First-principles data

DFT (r2SCAN) gives ScMo₂B₄ (Immm) a mass density of 6.653 g/cm³, an average nearest-neighbor distance ⟨dNN⟩ of 2.052 Å, an a of 3.111 Å, a b of 3.261 Å, a unit-cell edge length c of 13.78 Å and a mean bond length between the Mo site and its 7 nearest neighbours of 2.365 Å.
hybrid DFT (HSE06) predicts that Y4GaN5 (C2/m) has a mass density of 6.046 g/cm³, an average nearest-neighbor distance ⟨dNN⟩ of 2.337 Å, an a of 11.14 Å, a b of 3.367 Å, a unit-cell edge length c of 8.244 Å and a β (conventional cell) of 118.4 °.
DFT-PBEsol predicts that TaTiSi₂P₂ (P4mm) has a mass density of 6.598 g/cm³, an average nearest-neighbor distance ⟨dNN⟩ of 2.503 Å, an a of 3.376 Å, a unit-cell edge length c of 7.661 Å and a mean bond length between the Ti site and its 9 nearest neighbours of 2.594 Å.
DFT (r2SCAN) gives HfFe5 (P2/m) a mass density of 9.713 g/cm³, an average nearest-neighbor distance ⟨dNN⟩ of 2.496 Å and an average distance from Hf to its 8 nearest neighbors of 2.631 Å.